DFT results

[Golden-rule ionisation rates on PBE orbitals with energies corrected to HSE06] BN (3C polytype, 20 µm layer, dopant conc. 4E+15 cm⁻³): hole impact ionization threshold energy = 7.93 eV